With DFT-r2SCAN, we obtain for an O atom (bonded to 1 In and 2 Ga; 2.63 Å from the defect) at an O vacancy holding two H (charge 0; as two H on metals; the missing O was bonded to 2 In and 1 Ga; nearest metals Ga at 1.9 Å, In at 2.0 Å, In at 2.5 Å, Zn at 3.1 Å and Ga at 3.4 Å) in a-InGaZnO4 model prepared by cooling at 3 K/ps (remark: such values missed their lab check; a learned potential made the glass) a NQCC C_Q for ¹⁷O of 5.37 MHz and an asymmetry parameter of the nuclear quadrupole interaction of 0.49.